Calculated properties

The (001) surface of AuAgSn2 (P21/m) (7.0 Å film) was studied in HSE06 hybrid DFT, where its electronic DOS in a window of about ±0.2 eV centered on the Fermi energy equals 0.375 states/eV per atom.

Within DFT (PBEsol), tetragonal AgLi$_2$AsS$_4$ (I-42m) is found to have an electron effective mass m* of 0.49 m0.

Within DFT (PBEsol), cubic PbNiTh (F-43m) (remark: doubtful: the gap is so narrow that the bands may be inverted) is found to have an electron effective mass m* of 0.24 m0.

Within r2SCAN+rVV10, cubic MnMo$_2$Ti (F-43m) is found to have an electronic DOS in a window of about ±0.4 eV centered on the Fermi energy of 0.691 states/eV per atom.